First-principles data

AuAg2Sn [#119] by r²SCAN → electron-phonon resistivity at 300 K 11.7 μΩ cm